Q: What does TASK give for O_i in the interface region of Al2O3 on As-terminated In0.5Ga0.5As(001) (0.0 Å into the amorphous Al2O3 from interface 1, the upper As-terminated (001) face of In0.5Ga0.5As against Al2O3, bonded to 2 Al + 1 Ga at charge 0, bonded to 2 Al at charge -2) (remark: one site in one model; shallow levels aren't counted; the defect moves or rebonds away from this site)?
A: The stable charge across the gap of In0.5Ga0.5As is 0.00 e.